First-principles data

Within PBEsol, a neutral Ga vacancy (V_Ga) (site 2 of 2) in D022-TiGa₃ (36-atom simulation cell) is found to have a mean outward shift of the defect site's first shell of neighbours of -0.044 Å and a largest shift of a host atom of 0.089 Å.
Within PBEsol, a neutral Nb vacancy (site 1 of 2) in Nb2C (Pnma) (24-atom cell) is found to have a mean outward shift of the defect site's first shell of neighbours of 0.010 Å and a largest shift of a host atom of 0.077 Å.
Within PBE, a neutral Hf antisite on the Ge site (Hf_Ge) in scheelite hafnium germanate (24-atom simulation cell) is found to have a mean outward shift of the defect site's first shell of neighbours of 0.172 Å and a largest shift of a host atom of 0.177 Å.
A neutral O vacancy (V_O) (next to 1 Mg and 3 Sc) in MgScGaO₄ (No. 160) (28-atom simulation cell) was studied in PBE, where its mean outward shift of the defect site's first shell of neighbours equals 0.000 Å and its largest shift of a host atom equals 0.233 Å.
Within PBEsol, a neutral Hf vacancy (V_Hf) in C49 hafnium disilicide (No. 63) (30-atom simulation cell) is found to have a mean outward shift of the defect site's first shell of neighbours of -0.128 Å and a largest shift of a host atom of 0.219 Å.
Within PBEsol, a neutral Hf vacancy (V_Hf) (site 1 of 3) in HfSiC₂ (No. 156) (36-atom simulation cell) is found to have a mean outward shift of the defect site's first shell of neighbours of -0.017 Å and a largest shift of a host atom of 0.199 Å.
Within LDA, a neutral Ge antisite on the Sn site (Ge_Sn) in ordered Sn₀.₅Ge₀.₂₅Si₀.₂₅O₂ (No. 12) (36-atom simulation cell) is found to have a mean outward shift of the defect site's first shell of neighbours of -0.114 Å and a largest shift of a host atom of 0.128 Å.
Within PBE, a neutral Pt vacancy in YPtSb (F-43m) (48-atom cell) is found to have a mean outward shift of the defect site's first shell of neighbours of -0.072 Å and a largest shift of a host atom of 0.172 Å.
Within PBEsol, a neutral Ge-on-Se antisite (next to 3 Ge and 3 Se) in GeSb2Se4 (R-3m) (28-atom cell) is found to have a mean outward shift of the defect site's first shell of neighbours of -0.112 Å and a largest shift of a host atom of 0.280 Å.
A neutral Ga antisite on the Al site (Ga_Al) in ordered Al₀.₅Ga₀.₅P (No. 115) (32-atom simulation cell) was studied in PBE, where its mean outward shift of the defect site's first shell of neighbours equals 0.004 Å and its largest shift of a host atom equals 0.004 Å.
Within PBEsol, a neutral Sc vacancy (V_Sc) in perovskite lanthanum scandate (40-atom simulation cell) is found to have a mean outward shift of the defect site's first shell of neighbours of 0.111 Å and a largest shift of a host atom of 0.220 Å.
A neutral Mg antisite on the Si site (Mg_Si) in calcium magnesium silicide (No. 62) (24-atom simulation cell) was studied in PBEsol, where its mean outward shift of the defect site's first shell of neighbours equals 0.103 Å and its largest shift of a host atom equals 0.121 Å.
A neutral O vacancy (V_O) (site 2 of 2) in silica (No. 182) (36-atom simulation cell) was studied in PBE, where its mean outward shift of the defect site's first shell of neighbours equals -0.359 Å and its largest shift of a host atom equals 0.359 Å.
Within PBE, a neutral N vacancy (V_N) (site 2 of 4) in germanium nitride (No. 159) (28-atom simulation cell) is found to have a mean outward shift of the defect site's first shell of neighbours of -0.083 Å and a largest shift of a host atom of 0.088 Å.
A neutral Pb vacancy (site 1 of 2) in Pb2ZrTiO6 (P4mm) (30-atom cell) was studied in LDA, where its mean outward shift of the defect site's first shell of neighbours equals 0.086 Å and its largest shift of a host atom equals 0.189 Å.
Within rVV10, a neutral Ga vacancy (V_Ga) (site 4 of 4) in ordered GaTe₀.₂₅Se₀.₇₅ (No. 156) (32-atom simulation cell) is found to have a mean outward shift of the defect site's first shell of neighbours of -0.269 Å and a largest shift of a host atom of 1.268 Å.